1. La3IrPt in C2/m, (100) surface, 14.2 Å film: HSE06 (remark: doubtful: it includes the strain energy of another functional's geometry) surface energy γ 0.76 J/m²